Compound	Case	Theory	Remark	Result
Sn solute at the Σ5 (210)[001] STGB in bcc W	1.11 at/nm² of solute	DFT-r2SCAN	this method missed its lab check	segregation energy from its most stable site in bulk W (negative if bound) (most stable site) -1.30 eV
Si diffusion along the coherent interface of W(001) with TiN(001)	1:1 surface unit cells, twist angle 0°, in-plane strain in TiN of 5.9% and 5.9%	RPBE	the same calculation in r2SCAN missed its lab check; an idealized interface	segregation energy from its most stable site in bulk W (negative if bound) -0.22 eV